Simulation summary

YVO4 (space group I41/amd) by DFT-PBE → energy of formation -3.03 eV/atom
Ta<sub>3</sub>TiC<sub>4</sub> (space group I4/mmm) by DFT-PBEsol → energy of formation -0.79 eV/atom
TiVMoC<sub>2</sub> (space group R3m) by DFT-r2SCAN → energy of formation -0.60 eV/atom
LaLu<sub>3</sub>S<sub>4</sub> (space group Pm-3m) by DFT-PBEsol → energy of formation -1.94 eV/atom
YGaN2 (space group P-4m2) by optB88-vdW → energy of formation -1.01 eV/atom
LuPdGe (space group P6<sub>3</sub>mc) by DFT-PBE (remark: doubtful: it includes the strain energy of another functional's geometry) → energy of formation -0.86 eV/atom
NbWC (space group Pmn2<sub>1</sub>) by PW91 (remark: doubtful: it includes the strain energy of another functional's geometry) → energy of formation -0.37 eV/atom
Sr<sub>4</sub>SO<sub>3</sub> (space group Pm-3m) by DFT-PBEsol → energy of formation -2.46 eV/atom